Simulation summary

formula  method  remark  reaction energy (each species adsorbed separately) [eV]
surface reaction SiClI(a) → SiI(a) + Cl(a) on the Si termination of TiSi(210) (unit cell axes b < c < a)  rev-vdW-DF2  not checked against measurements  0.06
Al(CH3)(ads) → Al(ads) + CH3(ads) on Ru(0001)  RPBE//rev-vdW-DF2  this method puts whole depositions too far uphill  0.72